Calculated properties

Q: What does GW (G0W0@r2SCAN) give for the beryllium cadmium telluride BeCd2Te3 (P3m1)?
A: The computed smallest direct gap is 2.087 eV.

Q: What does LDA give for HfPtS3Te (P3m1)?
A: The density of states within about 0.2 eV of the Fermi level is 0.185 states/eV per atom.

Task: estimate the PBEsol result for the La-Rh-Pd compound La2RhPd (P4/mmm).
Answer: volume 22.8 Å³ per atom

Task: estimate the BLYP result for the Zr-V-W compound ZrVW (P4/nmm) (on the lattice of TiVW).
Answer: computed band gap 0.00 eV

Task: estimate the PET-OMat-S (machine-learned potential) result for strontium phosphide (Sr3P2) (C2/m).
Answer: elastic Debye temperature 238.2 K

Q: What does EAM (force field) give for C11b Ti2Pd?
A: The lowest optical phonon at the zone centre (negative if imaginary) is 184.5 cm⁻¹.

Q: What does RPA@r2SCAN give for the tantalum niobium cobalt silicide TaNbCo2Si2 (P-4m2)?
A: The energy of mixing from NbCoSi and TaCoSi in the F-43m structure is -0.453 meV/atom.

Q: What does r²SCAN give for the zirconium nickel phosphide ZrNi2P2 (P-3m1)?
A: The resistivity from phonons at 300 K (in the basal plane) is 20.60 μΩ cm, the resistivity from phonons at 300 K (along c) is 16.93 μΩ cm, the electron-phonon coupling constant λ is 0.454 and the electrons' mean free path at 300 K is 5.064 nm.

Task: estimate the PBEsol result for Ga3AlPAs3 (R3m) (+2.4% biaxial strain in the (11-20) plane).
Answer: lowest optical phonon at the zone centre (negative if imaginary) 50.13 cm⁻¹

Task: estimate the BLYP result for the vanadium gallium carbide V2GaC (R-3m).
Answer: density of states within about 0.2 eV of the Fermi level 0.633 states/eV per atom and mean Fermi velocity 3.096 10⁵ m/s

Q: What does r²SCAN give for B2NP (Pmn21) (-1.5% uniaxial strain along [010]) (remark: without LO-TO splitting)?
A: The highest zone-center phonon frequency is 1017 cm⁻¹.

Task: estimate the HSE06 result for AcCuOTe (P4/nmm) (+2% biaxial strain in the (001) plane, other dimensions held).
Answer: computed band gap 2.22 eV